Calculated properties

HSE06 hybrid DFT run on zincite (zinc(II) oxide), Ir_Zn defect, charge +1, spin 1, about Cs symmetry, nucleus: Zn with 4 O at 1.96 to 1.97 Å, 3.43 Å from the atom with the most spin, mean of 2 alike (remark: the isotropic part lacks core polarization) finished: a_iso(⁶⁷Zn) = 2.31 MHz, axial hyperfine parameter b(⁶⁷Zn) (where A∥ = a + 2b) = 0.39 MHz